Computed values

Within r2SCAN, orthorhombic Ti3Mo2Pt (Cmmm) is found to have a density of states within about 0.4 eV of the Fermi level of 0.795 states/eV per atom. Within PET-OMat-S (machine-learned potential), a (010) slab of orthorhombic Fe2Pd6Cu (Fmmm) (film thickness 10.9 Å) is found to have a surface energy of 1.42 J/m². trigonal CoCu (P3m1) was studied in MVS, where its density of states within about 0.4 eV of the Fermi level equals 0.685 states/eV per atom, its spin polarisation near the Fermi level equals -59.85 % and its largest spin moment on one atom equals 1.876 μB. Within r2SCAN+rVV10, tetragonal YBiO2I2 (P4mm) is found to have a calculated smallest direct gap of 2.695 eV. monoclinic NbTeS (P2/m) was studied in HSE06+D3(BJ) (remark: doubtful: it includes the strain energy of another functional's geometry), where its energy of mixing from NbTe2 and NbS2 in the P-3m1 structure equals -14.10 meV/atom. Within r2SCAN+D3(BJ)-ATM+SOC, a (110) slab of orthorhombic Mg2ZnS2Se (Cmc21) (film thickness 6.0 Å) is found to have an electron affinity of 3.00 eV. Within TASK, tin incorporated on the antimony sublattice in monoclinic Na2ScSbSe4 (P2/m) (1 of 4 replaced) (remark: doubtful: the moment doesn't fit the electron count, so bands are partly filled on this k-mesh) is found to have a net spin moment of the cell of 0.658 μB and a largest spin moment on one atom of 0.141 μB. The neutral silicon vacancy in tetragonal LaPd2Al4Si (P4/nmm) (supercell of 32 atoms) was studied in HISS, where its density of states within about 0.4 eV of the Fermi level equals 0.293 states/eV per atom. Within HSE06, a (110) slab of tetragonal BaIr8P4 (I4/m) (film thickness 7.3 Å) is found to have a work function of 5.27 eV. Within HSE06, monoclinic Mg4FePt5Pd4 (C2/m) (dopants on nearby sites) (remark: doubtful: it includes the strain energy of another functional's geometry) is found to have an interaction energy of the pair (negative for attraction) of 0.285 eV. Within PET-OMat-S (machine-learned potential), HfTaFe2Ga10 (I4/mmm) is found to have a shear modulus (Hill average) of 55.09 GPa, a Young's modulus (Hill average) of 142.3 GPa, a highest zone-centre vibration of the computed cell of 295.6 cm⁻¹, an energy of mixing from TaFeGa5 and HfFeGa5 in the P4/mmm structure of 2.931 meV/atom, a Poisson's ratio (Hill average) of 0.291 and a longitudinal speed of sound in a polycrystal of 4.642 km/s. Within HSE06, a (001) slab of monoclinic CoCu2 (P2/m) (film thickness 12.3 Å) is found to have a calculated band gap of 0.00 eV. A (110) slab of cubic MgZrPdZn (F-43m) (film thickness 18.3 Å) was studied in WC (remark: doubtful: it includes the strain energy of another functional's geometry), where its surface energy equals 1.76 J/m². Scandium incorporated on the niobium sublattice in A15 Nb3Au (1 of 24 replaced) was studied in AM05, where its density of states within about 0.4 eV of the Fermi level equals 1.128 states/eV per atom. A (001) slab of monoclinic Fe2PdNi6 (C2/m) (film thickness 21.4 Å) was studied in r2SCAN, where its work function equals 4.41 eV. tetragonal MgLaZnIn2 (I-4m2) was studied in r2SCAN+rVV10, where its volume equals 24.4 Å³ per atom. Within HSE06, a (111) slab of cubic Cs2PoAt6 (Fm-3m) (film thickness 13.8 Å) is found to have a surface energy of 0.04 J/m². Within rVV10, a (001) slab of tetragonal Np2Se5 (P42/nmc) (film thickness 10.3 Å) (remark: doubtful: it includes the strain energy of another functional's geometry) is found to have a surface energy of 0.52 J/m². Tantalum incorporated on the molybdenum sublattice in orthorhombic MoRu4Co3 (Cmm2) (1 of 4 replaced) was studied in PBEsol, where its density of states within about 0.4 eV of the Fermi level equals 1.152 states/eV per atom, its spin polarisation near the Fermi level equals 0.67 %, its net spin moment of the cell equals 5.994 μB and its largest spin moment on one atom equals 0.641 μB. orthorhombic ordered PbS0.5Se0.5 (Cmmm) was studied in PBEsol, where its shear modulus (Hill average) equals 31.43 GPa, its Young's modulus (Hill average) equals 79.60 GPa and its Poisson's ratio (Hill average) equals 0.266. Within TASK, a (100) slab of tetragonal BaRuIrAs2 (I-4m2) (film thickness 8.2 Å) is found to have a density of states within about 0.2 eV of the Fermi level of 0.491 states/eV per atom. monoclinic Ti2VNb2Cr2 (C2/m) was studied in mBEEF, where its calculated band gap equals 0.00 eV. tetragonal ThAgAsO (P4/nmm) was studied in PBEsol, where its density of states within about 0.4 eV of the Fermi level equals 0.037 states/eV per atom. The neutral molybdenum vacancy in trigonal thallium aluminum molybdate (P-3m1) (supercell of 36 atoms) was studied in OFR2, where its net spin moment of the cell equals 6 μB and its largest spin moment on one atom equals 1.603 μB. A (100) slab of tetragonal CaAg2SnS4 (I-42m) (film thickness 9.2 Å) was studied in MACE-MPA-0+D3(BJ) (machine-learned potential), where its surface energy equals 0.82 J/m². Within SCAN+rVV10, the neutral tungsten vacancy (site 3 of 3) in orthorhombic VW3Se8 (Pmm2) (supercell of 24 atoms) (remark: doubtful: the cells may be in different spin or electronic states, so their differences needn't come from the stated change) is found to have a density of states within about 0.4 eV of the Fermi level of 0.496 states/eV per atom. Neutral interstitial oxygen in monoclinic Hf4NbCN4 (Cm) (supercell of 30 atoms) was studied in r2SCAN, where its largest shift of a host atom equals 0.339 Å. Within r2SCAN, the (010) surface of TlSbO4 (Cmmm) (10.8 Å film) is found to have a surface energy of 0.49 J/m². Within r2SCAN+D3(BJ)-ATM, the neutral germanium vacancy (next to 2 Ge and 7 Sc) in orthorhombic Sc3Ge4 (Cmcm) (supercell of 42 atoms, under germanium-rich conditions) (remark: doubtful: it includes the strain energy of another functional's geometry) is found to have a defect formation energy of 1.79 eV. Lead incorporated on the germanium sublattice in orthorhombic scandium monogermanide (Pnma) (doped with 25% lead) was studied in HISS, where its density of states within about 0.4 eV of the Fermi level equals 0.370 states/eV per atom. Within r2SCAN+SOC, the neutral copper vacancy in cubic ZrCuGa (F-43m) (48-atom supercell, elemental reference states) is found to have a defect formation energy of 1.37 eV. A neutral Ta vacancy (14-fold site) in Ta4V3 (P6/mmm) (28-atom cell, V-rich) was studied in PBEsol, where its defect formation energy equals 3.22 eV.